## Zr diffusion along the coincidence interface of Ir(111) with O-terminated α-quartz SiO2(0001), 13:4 heterointerface supercell, azimuthal angle 13.9°, misfit strain of -0.4% and -0.4% accommodated in SiO2
DFT (PBEsol) results
remark: the same calculation in r2SCAN missed its lab check; an idealized interface
migration energy of the Zr–vacancy pair on Ir sites along [-101]: 3.37 eV
migration energy of the Zr–vacancy pair on Ir sites along [1-21]: 3.37 eV